1. U2Co3Si (P63/mmc), substitutional Ni on the Co site, 16.7% Ni: LDA electronic density of states near the Fermi level (within about 0.4 eV) 1.570 states/eV per atom
2. Ti3InO (Cmcm), neutral Ti vacancy (14-fold site), 30-atom cell, from the pure elements: r²SCAN defect formation energy 1.78 eV